We ran MACE-MPA-0 (machine-learned potential) on Heusler AlCo2Nb [Fm-3m, cubic] (-0.8% isotropic strain within the (001) plane) and found that its mean atomic volume is 12.9 Å³/atom. When O6PdPt2Sr [Cmmm, orthorhombic] (+1.5% isotropic strain within the (100) plane) is calculated with SevenNet-0 (machine-learned potential) (remark: without LO-TO splitting), the highest optical phonon frequency at Γ is 637 1/cm. We ran hybrid DFT (HSE06) on GaBr2I [P63/mmc] (-1.5% biaxial strain in the (11-20) plane) and found that its theoretical band gap Eg is 1.82 eV. When AlB2N2P [I-4m2] (-1.5% uniaxial strain along [110]) is calculated with PET-OMAD-S+D3(BJ) (machine-learned potential), the elastic strain energy is 1.687 meV per atom and the uniaxial stress (tension positive) is -3.746 GPa. We ran DFT (PBEsol) on CaSSeY [R3m, rhombohedral] (+1.2% [0001]/[1-100] shear strain) and found that its softest optical mode frequency at q = 0 (negative if unstable) is 155.1 1/cm. We ran hybrid DFT (HSE06) on SmIrPt [Imma] (on the lattice of LaIrPt) and found that its magnetic moment per atom is 1.77 μB/atom. We ran DFT (PBEsol) on AlCoCuZn [Cmm2, orthorhombic] (remark: doubtful: it relaxed to a cell whose proportions differ from the given one's by over 8%) and found that its magnetic moment per atom is 0.02 μB/atom. We ran PET-MAD-S 1.6 (machine-learned potential) on RuTiV2 [F-43m, cubic] and found that its longitudinal wave velocity of the polycrystalline aggregate is 5.582 km s⁻¹, its transverse wave speed cT in a polycrystalline solid is 2.592 km s⁻¹ and its Debye temperature derived from elastic moduli is 360.9 K. When PF5 [P63/mmc] (at 0.5 GPa) is calculated with DFT (r2SCAN), the theoretical band gap Eg is 8.65 eV. We ran DFT (PBEsol) on BeZnS2 [P-4m2] (+1.5% uniaxial strain along [001]) and found that its softest optical mode frequency at q = 0 (negative if unstable) is 144.3 1/cm, its lattice thermal conductivity at 300 K, averaged over x, y and z is 28.90 W/mK, its phonon thermal conductivity perpendicular to the c-axis at 300 K is 32.46 W/mK, its c-axis phonon thermal conductivity κph at T = 300 K is 21.77 W/mK and its directionally averaged lattice thermal conductivity at 300 K without isotope scattering is 32.15 W/mK. When Cd2Cs2Po2S [C2/m, monoclinic] (ε_[001] = +1%, uniaxial) is calculated with hybrid DFT (HSE06), the softest optical mode frequency at q = 0 (negative if unstable) is 31.20 1/cm. When NbSc2Zn [P4/mmm, tetragonal] (-1.2% isotropic strain within the (100) plane) is calculated with hybrid DFT (HSE06), the density of states within about 0.2 eV of the Fermi energy is 0.588 states/eV per atom, the mean carrier speed at the Fermi energy is 4.023 10⁵ m/s, the elastic strain energy is 2.538 meV per atom and the mean in-plane stress σ∥ (positive = tensile) is -1.776 GPa. When Na3O4V [P-43m, cubic] is calculated with PET-OMat-S (machine-learned potential), the mean atomic volume is 15.4 Å³/atom. When Ti4Cr [I4/m] (+3% biaxial strain in the (001) plane) is calculated with DFT (PBEsol) (remark: without LO-TO splitting), the highest optical phonon frequency at Γ is 235 1/cm. When AlGaSb2 [P2/m, monoclinic] is calculated with DFT (PBEsol) (remark: without LO-TO splitting), the highest optical phonon frequency at Γ is 371 1/cm. We ran PET-OMat-S (machine-learned potential) on Mg3CdRh4Ge2 [Cm] (remark: doubtful: the cell and its end members may not have kept one structure) and found that its enthalpy of mixing ΔH_mix from the Immm end members Mg2Rh2Ge and Cd2Rh2Ge is 0.123 meV per atom. When ZnInGaSe4 [I-4] is calculated with DFT (r2SCAN) (remark: without LO-TO splitting), the highest optical phonon frequency at Γ is 258 1/cm. We ran HISS on Ni2Si [Pmmn, orthorhombic] (constrained to the Ni2Ge lattice) and found that its density of states within about 0.2 eV of the Fermi energy is 0.203 states/eV per atom. When GaKSi [P63/mmc, hexagonal] is calculated with DFT (PBEsol), the bulk modulus B is 36 GPa. When LiYNiSi [F-43m] is calculated with DFT (PBEsol) (remark: without LO-TO splitting), the highest optical phonon frequency at Γ is 403 1/cm. When Ir2RuW [Ama2, orthorhombic] is calculated with r²SCAN+D3(BJ)-ATM (remark: doubtful), the density of states within about 0.2 eV of the Fermi energy is 0.372 states/eV per atom. When P2SrZn2 [P-3m1, trigonal] (at a pressure of 3 GPa) is calculated with DFT (PBEsol), the CBM effective mass is 0.32 m0. We ran HSE06+BSE on C2O6SrZn [R-3, rhombohedral] and found that its EB of the lowest-lying direct exciton is 2.604 eV, its lowest bright exciton energy is 5.545 eV and its n_BSE(589 nm) is 1.731. When N6Nb4TaTi [P-6m2, hexagonal] is calculated with DFT (PBEsol) (remark: without LO-TO splitting), the highest optical phonon frequency at Γ is 674 1/cm. We ran OFR2 on AlCoIrTi [Pmmm, orthorhombic] and found that its enthalpy of formation is -0.76 eV atom⁻¹. We ran DFT (LDA) on Ge5SiSn2 [P3m1, trigonal] and found that its softest optical mode frequency at q = 0 (negative if unstable) is 43.14 1/cm. We ran DFT (LDA) on Br6GeK2Pb [R3, rhombohedral] (at a pressure of 6 GPa) and found that its softest optical mode frequency at q = 0 (negative if unstable) is 36.59 1/cm. We ran PET-OMAD-S (machine-learned potential) on AgCaSbSr [F-43m, cubic] and found that its bulk modulus B is 38 GPa. When Ni3ZnC [Pm-3m] is calculated with DFT (PBEsol), the softest optical mode frequency at q = 0 (negative if unstable) is 147.5 1/cm. When Ti2Al [I4/mmm] is calculated with HISS+SOC, the mean atomic volume is 16.2 Å³/atom. When AlCu2GaTe4 [I-4, tetragonal] is calculated with DFT (PBEsol), the harmonic mean of the directional hole effective masses is 0.190 m0, the GH is 26.19 GPa, the Hill Young's modulus EH is 68.15 GPa, the stiffness matrix element C11 is 79.76 GPa and the stiffness matrix element C12 is 45.77 GPa. When TiNi4Cu [F-43m] is calculated with SevenNet-0 (machine-learned potential), the GH is 58.04 GPa, the Hill Young's modulus EH is 157.5 GPa, the stiffness matrix element C11 is 230.8 GPa, the stiffness matrix element C12 is 158.7 GPa, the stiffness matrix element C44 is 79.93 GPa and the VRH Poisson's ratio is 0.356.